Simulation summary

- monoclinic Ni$_{3}$Cu (space group C2/m): PBEsol near-Fermi-level density of states (DOS, window half-width ≈ 0.4 eV) 1.345 states/eV per atom, spin polarization ratio near the Fermi energy -53.12 %, largest single-site spin moment (m$_{max}$) 0.539 μ_B
- monoclinic Cu$_{2}$HgSiS$_{3}$Se (space group Cm): PBEsol isotropic aggregate V$_{S}$ 2.258 km/s, elastic Debye temperature θ$_{D}$ 280.2 K
- tetragonal Ti$_{3}$TaCu$_{2}$ (space group P4/mmm): r²SCAN (remark: doubtful: this method may have relaxed the cell to another structure than the given one) near-Fermi-level density of states (DOS, window half-width ≈ 0.4 eV) 1.103 states/eV per atom, G$_{VRH}$ 28.02 GPa, modulus of elasticity (Hill average) 78.95 GPa, elastic constant C$_{11}$ 184.2 GPa, elastic constant C$_{12}$ 102.0 GPa, elastic constant C$_{13}$ 145.6 GPa
- Ca3ZnAl3Sn2 (space group P-62m), (10-10) surface, 18.8 Å film: HSE06 electron work function 3.2 eV
- copper, vanadium at a substitutional site, 3.7% V substitution: LDA near-Fermi-level density of states (DOS, window half-width ≈ 0.4 eV) 0.440 states/eV per atom, spin polarization ratio near the Fermi energy 17.35 %, net spin magnetisation per cell 2.135 μ_B, largest single-site spin moment (m$_{max}$) 1.514 μ_B
- hexagonal Zr$_{3}$GeN$_{2}$ (space group P6$_{3}$/mmc), molybdenum dopant on a zirconium site (3-fold site), 1 of 18 replaced: PBEsol substitution energy 2.1 eV
- orthorhombic GaAl$_{3}$N$_{3}$P (space group Amm2), neutral phosphorus-site vacancy, 64-atom simulation cell: r²SCAN computed energy gap between occupied and unoccupied states 0.134 eV
- tetragonal Zr$_{2}$PdH$_{2}$ (space group I4/mmm): HSE06 near-Fermi-level density of states (DOS, window half-width ≈ 0.2 eV) 0.548 states/eV per atom
- sodium chloride(001) slab, 5.6 Å thin film: r²SCAN γ$_{surf}$ 0.2 J/m² [experiment: surface energy 0.3 J/m² ((001) face, extrapolated to 0 K, cleavage or contact angle)]
- L12 Fe3Ga (space group Pm-3m), Bi substituting for Ga, 1 in 8: r²SCAN unit-cell parameter a 3.682 Å, average nearest-neighbor distance at the 12-coordinate dopant site 2.692 Å, relative change in mean atomic volume 3.407 %
- monoclinic MgPb$_{2}$SnTe$_{4}$ (space group P2/m), antimony dopant on a lead site (site 1 of 2), 1 of 8 replaced: r²SCAN unit-cell parameter a 7.740 Å, cell length b 4.484 Å, c 7.792 Å, average nearest-neighbor distance at the 6-coordinate dopant site 3.139 Å, relative change in mean atomic volume -0.805 %
- hexagonal Zn$_{4}$Al$_{3}$ (space group P6$_{3}$/m): PBEsol lowest q = 0 optical phonon frequency ν$_{opt}$ (minus sign if imaginary) 51.00 cm^-1
- Pd5CuSn2 (space group Pbam), neutral Pd vacancy (site 3 of 3), 32-atom cell, from the pure elements: r²SCAN+SOC (remark: doubtful: it includes the strain energy of another functional's geometry) formation energy 1.3 eV
- VRh (space group P4/mmm), Ru substituting for V, 1 in 16: r²SCAN+rVV10 (remark: doubtful: the cells may be in different spin or electronic states, so their differences needn't come from the stated change) substitution energy 0.1 eV
- tetragonal Ta$_{4}$W$_{5}$Mo (space group P4/mmm): EAM (force field) lowest q = 0 optical phonon frequency ν$_{opt}$ (minus sign if imaginary) 52.32 cm^-1
- cubic Zr$_{2}$Ir$_{6}$B (space group Fm-3m): PBEsol near-Fermi-level density of states (DOS, window half-width ≈ 0.4 eV) 0.380 states/eV per atom